Computed values

1. InSb3Se6 (space group Cm), neutral selenium-site vacancy (site 6 of 6), 30 atoms per supercell, pure elements as reference: DFT (LDA) (remark: doubtful: it includes the strain energy of another functional's geometry) defect formation energy 1.74 eV
2. ordered MoS0.5Se1.5 (space group P-3m1), neutral sulfur-site vacancy, 36 atoms per supercell, pure elements as reference: DFT (LDA) (remark: doubtful: it includes the strain energy of another functional's geometry) defect formation energy 3.69 eV